Simulation summary

r²SCAN gives the (11-1) surface of Y2O2(O2) (C2/m) a H adsorption energy with the functional used in this calculation of -1.28 eV.